Simulation summary

## amorphous InGaZnO$_{4}$, O atom (neighbours Ga at 1.80 Å (which has 4 O), Zn at 1.93 Å (4 O), In at 2.09 Å (5 O)), defect-free, quenched sample 1, rearranged to a lower form, 1 eV broadening, energy scale calibrated to ZnO's measured peak
r2SCAN with half a core hole results
remark: not checked against measurements; a learned potential made the glass
absolute height of the 1st of 3 peaks in the oxygen K-edge absorption spectrum: 0.81 Mb
X-ray absorption cross-section σ at the 2nd of 3 O K-edge peaks: 1.15 Mb
O K-edge XANES intensity at the top of peak 3 of 3 (as a cross section): 0.45 Mb